First-principles data

Au3Sn4 (space group C2/m); r2SCAN; elastic Debye temperature θD: 136.0 K
Li2MgSnSe4 (space group I-4); PBEsol; elastic Debye temperature θD: 200.1 K
NiPtPb2 (space group P-3m1); PBEsol; elastic Debye temperature θD: 209.7 K
RbGdIn2I6 (space group R3); HSE06; elastic Debye temperature θD: 68.21 K
Mg2SeTe (space group R-3m); optB88-vdW; elastic Debye temperature θD: 337.3 K
Ba2Ag (space group P-3m1, trigonal); PBEsol; elastic Debye temperature θD: 97.44 K
NiCuAs (space group F-43m, cubic); PBEsol; elastic Debye temperature θD: 200.8 K
KSbTe2 (space group R3m, rhombohedral); PBEsol; elastic Debye temperature θD: 177.5 K
Ru2TiMoSi4 (space group Pm, monoclinic); PBEsol; elastic Debye temperature θD: 471.2 K
LiAg2Ga3O6 (space group C2/m); SevenNet-l3i5 (machine-learned potential); elastic Debye temperature θD: 366.6 K
Zr4Al5B3 (space group P-6m2); PET-OMAD-S (machine-learned potential); elastic Debye temperature θD: 549.6 K
MgAg2SnS4 (space group P-42m, tetragonal); PBEsol; elastic Debye temperature θD: 223.5 K
Tl2SBr5Cl (space group I4mm, tetragonal); LC-ωPBE; elastic Debye temperature θD: 132.6 K
CsRb3S2 (space group P-4m2, tetragonal); WC; elastic Debye temperature θD: 148.8 K
NbRuAl2 (space group P4/mmm); PBEsol; elastic Debye temperature θD: 508.0 K
NaK2OCl (space group P4/mbm, tetragonal); r2SCAN (remark: doubtful); elastic Debye temperature θD: 322.4 K